First-principles data

With SCAN, we obtain for K2CuCl3 [I4/mmm] an electron band mass of 0.45 m_e.